Formula	Space group	System	Method	Remark	Result
Al7BN8	Cm	substitutional ruthenium on the boron site, ordered alloy, under the most favorable growth conditions for the defect, Δμ_Ru = 0 eV and Δμ_B = -1.72 eV relative to the elemental phases	r2SCAN with HSE06 band edges	the host itself is unstable; the chemical potentials are unsure; not converged with the cell's size; not checked against measurements	defect formation enthalpy with the Fermi energy at midgap 1.81 eV
gaseous GeH(NH2)3	-	name: triaminogermane	PBE0-D3(BJ)//ωB97X-D3(BJ)	not checked against measurements	VIE 8.92 eV; first adiabatic ionization energy 8.37 eV
Mo(110) with half a monolayer of O adsorbed at three-fold hollows in a (2×1) pattern	-	F atom (bonded to C; one of 3 alike) of intact adsorbed CF3COOH, coverage 0.89 × 10¹⁴ cm⁻²	r2SCAN on r2SCAN+rVV10 geometries	at best metastable, as a reacted form is lower	atoms-in-molecules (AIM) charge on F in the ground state -0.66 e; Bader charge of F with the core hole (hole charge included) 0.05 e; change in adsorbate Bader electron population from the ground state to the core-hole state (overestimates electron transfer) 0.55
gaseous FeBr(CO)4	-	name: bromotetracarbonyliron	PBE0-D3(BJ)//ωB97X-D3(BJ)	not checked against measurements; a ground state's spin is unsure	first adiabatic ionization energy 8.20 eV
4H-SiC	P6_3mc	carbon-carbon pair (C_i–C_i), 4H, q = 0, C site (4 × Si at 1.88–1.90 Å)	r²SCAN	such values missed their lab check; the frozen core may make Si's shifts 10 to 20% too large	initial-state ΔBE(Si 2p) vs. defect-free crystal (single atom at r = 1.8 Å from defect center) -0.91 eV; initial-state ΔBE(Si 2p) vs. defect-free crystal (single atom at r = 2.2 Å from defect center) -0.55 eV; initial-state Si 2p core-level binding-energy shift relative to the perfect crystal, averaged over 2 atoms 2.6 Å from the defect center -0.12 eV; initial-state Si 2p core-level binding-energy shift relative to the perfect crystal, averaged over 2 atoms 3.1 Å from the defect center -0.23 eV; initial-state ΔBE(Si 2p) vs. defect-free crystal (single atom at r = 3.5 Å from defect center) -0.05 eV
amorphous oxide of In and Zn in the atomic ratio 1:3	-	Zn atom (bonded to 5 O at 1.95 to 2.43 Å), quenched structure 2, no defects	LAK on r2SCAN geometries	such values missed their lab check; a learned potential made the glass	electric quadrupole interaction constant C_Q(⁶⁷Zn) 27.9 MHz
HCOOH adsorbed on hydroxylated hexagonal La2O3(0001), with 10.0 OH per nm²	-	coverage 0.83 per nm², intact	RPBE-D3//r2SCAN+rVV10	not checked against measurements; one of several forms of this termination; the surface is metastable, as it has a lower form; at best metastable, as a reacted form is lower in r2SCAN+rVV10; a bond of the surface opens	E_slab+ads − E_slab − E_ads,free -0.25 eV
bare TiN(100)	-	reaction [C5H7O2]* + RuCp2 → C5H5* + [C5H7O2]Ru(C5H5)* (RuCp2 = bis(cyclopentadienyl)ruthenium) at a full inhibitor layer of acetylacetone (enol) (bound by Hacac → C5H7O2* + ½ H2; 3.4 per nm²), less one molecule per cell,, 1.78 nm² cell	optB88-vdW//r2SCAN+rVV10	not checked against measurements; from a constrained structure, not a true saddle	ETS − E(separated reactants) 4.33 eV; reaction barrier from the adsorbed state 5.02 eV
O3≡Si• dangling bond near the SiO2/Si0.75Ge0.25(001) interface, with the Si0.75Ge0.25 pseudomorphically strained to Si	-	3.6 Å into the amorphous SiO2 from interface 2, total charge 0, reaction: Si-H + HF → Si-F + H2	HSE06 + transition-state theory with a kT/h prefactor	one path at one site in one model; not checked against measurements	log10 of the ZPE-corrected forward rate constant in s⁻¹ at 125 °C -7.3; log10 of the ZPE-corrected forward rate constant in s⁻¹ at 400 °C 1.2
Ir(111) with one fcc-bound O atom per four top-layer Ir atoms (2×2 periodicity)	-	I atom (bonded to 3 Ir of the surface) of reacted HfI4 (split into HfI3 (on Ir and O) and I (on Ir)), coverage 0.98 × 10¹⁴ cm⁻²	RPBE ΔSCF on r2SCAN+rVV10 geometries	not checked against measurements; other products may be lower	I 3d5/2 core-level shift (CLS) from I bound to Hf in gas-phase HfI4 after conversion to the vacuum scale by adding the adsorbate-free surface's work function -0.94 eV
isolated neutral Cl–V diatomic system	-	most stable electronic state found, E = 0 for the dissociated atoms	scalar-relativistic CCSD(T)	not checked against measurements	two-body interaction energy at 1.2 Å separation 29.49 eV; two-body interaction energy at 1.3 Å separation 18.22 eV; two-body interaction energy at 1.4 Å separation 10.59 eV
ordered Hf0.5Zr0.5O2	Pc	oxygen-silicon pair (O_i–Si_Hf), polar orthorhombic phase, Hf and Zr in alternate (001) planes, charge 0, atom: O with 1 O at 1.44 Å, 1 Hf at 2.15 Å and 1 Zr at 2.17 Å, bonded to the defect's own O	r2SCAN ΔSCF	such values missed their lab check	O 1s core-level shift relative to the same site in the perfect crystal 2.11 eV; O 1s binding energy minus its site-averaged value in the defect-free lattice 1.89 eV; initial-state contribution to the O 1s core-level shift relative to the same site in the perfect crystal 1.94 eV; ΔEB(O 1s) due to final-state effects (vs. the same site in the pristine host) 0.17 eV
hydroxylated rutile-phase SnO2(110) bearing 4.7 terminal and 4.7 bridging OH groups per nm²	-	reaction O-H* + SnI4 → O-SnI3* + HI (first ligand exchange), surface cell area 1.29 nm²	r2SCAN+rVV10	other bonds change too; sensitive to the slab's thickness	product-state bond length of the newly formed Sn–O bond 1.97 Å
Ti atom inserted into amorphous W4N	-	relaxed from the largest voids, site-averaged	r²SCAN	a learned potential made the glass	Bader charge of Ti at its equilibrium site 1.32 e; atoms-in-molecules (AIM) volume of Ti at its stable site 9.1 Å3; μ(Ti) at the equilibrium site 0.0 μ_B; minimum interatomic distance to Ti at its resting site 2.04 Å
polar orthorhombic (Pca21) ZrO2 with Ga on 12.5% of the cation sites and compensating vacancies on 3.12% of the O sites	-	stress-free, one quasi-random Zr28Ga4O62 cell	r²SCAN	not checked against measurements; the polar phase is strongly distorted	theoretical band gap Eg (counting any defect levels) 4.28 eV
monoclinic ZrO2	P21/c	interstitial H, charge -1, C1 symmetry	r²SCAN	-	average distance between the defect H atom and 2 neighboring Zr atoms 2.006 Å; total spin moment m_spin 0 μ_B
Ru(0001) with 1 ML of H in fcc sites	-	N atom (bonded to H, and to 3 Ru of the surface) of intact adsorbed NH, coverage 0.99 × 10¹⁴ cm⁻²	RPBE ΔSCF on r2SCAN+rVV10 geometries	at best metastable, as a reacted form is lower; a bond of the surface opens	N 1s core-level binding energy relative to EF (calibrated against one experimental peak) 397.53 eV
amorphous InGaZnO4 of low density (5.24 g/cm³)	-	O atom (bonded to 2 In, 1 Ga and 1 Zn; 2.31 Å from the defect) at an O vacancy (charge +2; the missing O was bonded to 2 In, 1 Ga and 1 Zn; nearest metals Zn at 1.9 Å, Ga at 2.0 Å, In at 2.3 Å, In at 3.1 Å and In at 3.6 Å)	r²SCAN	such values missed their lab check; a learned potential made the glass; includes a lasting rearrangement of the glass	C_Q (e²qQ/h) of ¹⁷O -1.40 MHz; EFG asymmetry parameter η 0.80
amorphous In-Ga-Zn-O (In:Ga:Zn = 1:2:1)	-	Zn atom (bonded to 4 O; 3.72 Å from the defect) at interstitial H (charge +1; as a hydroxyl; nearest metals In at 2.5 Å, Ga at 2.5 Å, In at 2.6 Å, Ga at 3.0 Å and Ga at 3.0 Å)	LAK on r2SCAN geometries	such values missed their lab check; a learned potential made the glass; includes a lasting rearrangement of the glass	electric quadrupole interaction constant C_Q(⁶⁷Zn) 12.0 MHz
solid Al(C9H15N2)(Me)2 (C9H15N2 has SMILES CC(C)(C)NCc1ccc[n-]1)	-	crystalline molecular solid, P21/c symmetry, primitive-cell Z = 4	PBE0-D4//rev-vdW-DF2	the same calculation in rev-vdW-DF2 missed its lab check on differences between like compounds	static sublimation energy without vibrational contributions 110.2 kJ mol⁻¹; latent heat of sublimation at 298 K, estimated by subtracting 2RT from the static energy 105.2 kJ mol⁻¹; DFT-D4 dispersion term in the electronic sublimation energy 93.3 kJ mol⁻¹
gas-phase dissociation InH2(OEt)⁺ → InH2⁺ + OEt	-	-	ωB97M-V//ωB97X-D3(BJ)	not checked against measurements; a structure keeps a stray imaginary mode	0 K dissociation energy 1.34 eV
Fe	Im-3m	H migration by the interstitial mechanism, ferromagnetic, no tunneling, under 1 bar of H2, as if the solution stayed dilute and no compound formed	PBEsol + harmonic transition-state theory on rescaled RPBE geometries and vibrations	the same calculation in RPBE missed its lab check on activation energies; rough, as the barrier is comparable to kT	log₁₀[Φ/(atoms m⁻¹ s⁻¹)] at 100 °C 15.7; log₁₀[Φ/(atoms m⁻¹ s⁻¹)] at 400 °C 17.3; log₁₀[Φ/(atoms m⁻¹ s⁻¹)] at 800 °C 18.1
a-SiO2 (4.1 OH/nm²)	-	reaction O-H* + MoCl5 → O-MoCl4* + HCl, 1.45 nm² surface unit cell	r2SCAN+rVV10	this method missed its lab check on barriers; a lower path may exist; one patch of a glass that a learned potential made; the slab has a lower form	reaction barrier from the adsorbed state 0.66 eV; ETS − E(separated reactants) -0.41 eV
Cu(111) (clean) vs. a-SiO2 (4.1 OH nm⁻²)	-	initial uptake of HfCl4 after the inhibitor pivalic acid (100 Pa; a full layer wherever it stays), precursor gas at 10 Pa	transition-state theory on rev-vdW-DF2//r2SCAN+rVV10 (no better than guessing on published processes)	this method missed its lab check on sticking probabilities; first steps on ideal surfaces, not a film's selectivity; one patch of a glass that a learned potential made; the limits are for a further step that takes 1 s or no time; the slab has a lower form; this approach missed its lab check on selectivity; uptake on Cu(111) is rough; uptake on SiO2 may be too low	lower limit of log10 r_uptake(Cu(111)) − log10 r_uptake(SiO2) at 150 °C -16.2; upper bound for the uptake rate on Cu(111) relative to that on SiO2, as log10, at 150 °C -9.0